At the hybrid DFT (HSE06) level, an Al–N defect pair (Al(Hf)–N(O)) in HfO2 [Pca2_1, no. 29] (charge +3, spin 1/2, on the O site with 3 Hf at a mean 2.10 Å, about C1 symmetry, nucleus: Hf with 7 O at 2.08 to 2.28 Å, 3.01 Å from the atom with the most spin) (remark: the electron may be partly the host's own; the isotropic part lacks core polarization) shows an isotropic component of the ¹⁷⁷Hf hyperfine tensor of 5.81 MHz and an axial part (A∥ − A_iso)/2 of the ¹⁷⁷Hf hyperfine tensor of 0.89 MHz.